First-principles data

- HoCo₅P₃ in #62: r²SCAN Ho 5d electron count per atom (filled states) 2.5, Co 3d electron count per atom (filled states) 7.9, cobalt 3d band centre (filled states only, Fermi level at zero) -2.16 eV, P 3p electron count per atom (filled states) 3.7, phosphorus 3p band centre (filled states only, Fermi level at zero) -5.33 eV
- Mg5Au in Cmmm: r²SCAN Au 5d electron count per atom (filled states) 9.8, gold 5d band centre (filled states only, Fermi level at zero) -5.10 eV
- Sr3MgAu3 in C2/m: r²SCAN Au 5d electron count per atom (filled states) 9.9, gold 5d band centre (filled states only, Fermi level at zero) -4.79 eV
- MnAu12Zn3 in P-6m2: r²SCAN Mn 3d electron count per atom (filled states) 5.4, manganese 3d band centre (filled states only, Fermi level at zero) -3.85 eV, Au 5d electron count per atom (filled states) 9.8, gold 5d band centre (filled states only, Fermi level at zero) -4.77 eV, Zn 3d electron count per atom (filled states) 10, zinc 3d band centre (filled states only, Fermi level at zero) -7.81 eV
- La₄SnBiN in #63: r2SCAN+rVV10 N 2p electron count per atom (filled states) 3.8, nitrogen 2p band centre (filled states only, Fermi level at zero) -3.31 eV
- Dy in Im-3m: r²SCAN Dy 5d electron count per atom (filled states) 2.1, dysprosium 5d band centre (filled states only, Fermi level at zero) -1.08 eV
- Sc4Sb3 in I-43d: r²SCAN Sc 3d electron count per atom (filled states) 1.9, scandium 3d band centre (filled states only, Fermi level at zero) -2.13 eV, Sb 5s electron count per atom (filled states) 1.6, antimony 5s band centre (filled states only, Fermi level at zero) -10.06 eV, Sb 5p electron count per atom (filled states) 4.0, antimony 5p band centre (filled states only, Fermi level at zero) -3.29 eV
- V3Co2Ga2 in R-3m: r²SCAN Ga 4p electron count per atom (filled states) 2.7, gallium 4p band centre (filled states only, Fermi level at zero) -3.47 eV
- LaPdZn₂Si in #44: r²SCAN La 5d electron count per atom (filled states) 2.5, lanthanum 5d band centre (filled states only, Fermi level at zero) -2.25 eV, La 4f electron count per atom (filled states) 0.2, lanthanum 4f band centre (filled states only, Fermi level at zero) -1.85 eV, Pd 4d electron count per atom (filled states) 9.4, palladium 4d band centre (filled states only, Fermi level at zero) -3.25 eV
- C₁₄H₁₇N₃O₄S in #2: r2SCAN+rVV10 C 2p electron count per atom (filled states) 2.6, band center ε_2p − E_VBM of occupied C states -5.56 eV, H 1s electron count per atom (filled states) 0.6, band center ε_1s − E_VBM of occupied H states -5.99 eV, O 2p electron count per atom (filled states) 4.3, band center ε_2p − E_VBM of occupied O states -4.51 eV
- Ba3ScPu2O9 in P3m1: r2SCAN+U Pu 5f electron count per atom (filled states) 4.7, band center ε_5f − E_VBM of occupied Pu states -1.73 eV, O 2p electron count per atom (filled states) 4.9, band center ε_2p − E_VBM of occupied O states -2.74 eV
- Co3Pd in I4/mmm: r²SCAN Co 3d electron count per atom (filled states) 7.7, cobalt 3d band centre (filled states only, Fermi level at zero) -2.84 eV, Pd 4d electron count per atom (filled states) 9.3, palladium 4d band centre (filled states only, Fermi level at zero) -3.86 eV
- HfCoRhCu in Pmmm: r²SCAN Hf 5d electron count per atom (filled states) 3.1, hafnium 5d band centre (filled states only, Fermi level at zero) -3.27 eV, Co 3d electron count per atom (filled states) 7.9, cobalt 3d band centre (filled states only, Fermi level at zero) -2.00 eV, Rh 4d electron count per atom (filled states) 8.4, rhodium 4d band centre (filled states only, Fermi level at zero) -3.10 eV
- In₂GaSn in #225: r²SCAN Ga 4p electron count per atom (filled states) 1.6, gallium 4p band centre (filled states only, Fermi level at zero) -3.53 eV, Sn 5s electron count per atom (filled states) 1.5, tin 5s band centre (filled states only, Fermi level at zero) -6.55 eV, Sn 5p electron count per atom (filled states) 2.3, tin 5p band centre (filled states only, Fermi level at zero) -3.19 eV
- (NH₄)₂Nd₂(CO₃)(C₂O₄)₃·2H₂O in #2: r2SCAN+rVV10 C 2p electron count per atom (filled states) 1.8, band center ε_2p − E_VBM of occupied C states -6.34 eV, O 2p electron count per atom (filled states) 4.7, band center ε_2p − E_VBM of occupied O states -3.33 eV
- ScNi in #62: r²SCAN Sc 3d electron count per atom (filled states) 1.9, scandium 3d band centre (filled states only, Fermi level at zero) -1.95 eV, Ni 3d electron count per atom (filled states) 8.9, nickel 3d band centre (filled states only, Fermi level at zero) -1.99 eV